DFT results

Si₃GeSn₂ in P3m1, no. 156 | SCAN | cell volume per atom: 24.8 Å³ per atom
FeSb (iron monoantimonide) in P6₃/mmc, no. 194, AFM stacking of FM (101̄0) layers | PBE | cell volume per atom: 17.7 Å³ per atom
VTaO4 in I-4m2, -1% biaxial strain in the (110) plane | PBEsol | cell volume per atom: 12.0 Å³ per atom
HfTa₂Nb₄N₇ in Cm, no. 8 | PBE | average DOS within approximately ±0.4 eV of the Fermi level: 0.366 states/eV per atom
Fe₂NCl in P3m1, no. 156 | PET-OMat-S (machine-learned potential) | minimum optical phonon frequency ω_min at the Γ point (imaginary modes negative): 117.5 cm^-1
RbInTe₂ in I4/mcm, no. 140 | r2SCAN | T_m: 933.7 K
ScPb2NbO6 in Pmm2, +1.5% uniaxial strain along [010] | r2SCAN | cell volume per atom: 14.0 Å³ per atom
Li₅BiO in F4̄3m, no. 216, under an applied pressure of 8 GPa | GW (G0W0@PBE) | calculated lowest direct band-gap energy E_dir: 1.372 eV
calcite-type nickelous carbonate, magnetic ordering: ferromagnetic | PBE | cell length a: 4.635 Å | c-axis lattice parameter: 14.86 Å | density: 4.277 g/cc | average nearest-neighbour interatomic distance: 1.454 Å; vs measured: NiCO3 (R-3c): density = 4.39 g/cm³ (anhydrous); NiCO3 (calcite type, R-3c): a = 4.598, c = 14.723 Å (299 K, X-ray diffraction)
CaZn₃O₄ in C2/m, no. 12 | PBEsol (remark: doubtful: it includes the strain energy of another functional's geometry) | enthalpy of formation: -1.88 eV/atom
In₃GaP₄ in Cm, no. 8 | PBEsol | density: 4.655 g/cc | average nearest-neighbour interatomic distance: 2.450 Å | cell length a: 13.53 Å | unit cell dimension b: 4.075 Å | c-axis lattice parameter: 7.070 Å | angle between the a and c axes of the conventional cell: 99.94 °
FeCoB in Fmmm, no. 69 | PBEsol | average DOS within approximately ±0.2 eV of the Fermi level: 0.823 states/eV per atom | spin polarization near E_F: -19.56 % | largest atomic spin magnetic moment: 1.771 μB
GeSe, sheet | LDA (remark: without LO-TO splitting) | highest phonon wavenumber at q = 0 (without LO–TO splitting): 235 cm^-1
monoclinic Cr₃Se₄ in C2/m, no. 12 | PBE | cell volume per atom: 20.0 Å³ per atom
TiC₂O₆ in C222, no. 21 | PBE0 | calculated lowest direct band-gap energy E_dir: 5.105 eV
Pb₂SSe in P4/nmm, no. 129, under +2.25% shear between [100] and [001] | r2SCAN+rVV10 | minimum optical phonon frequency ω_min at the Γ point (imaginary modes negative): 11.68 cm^-1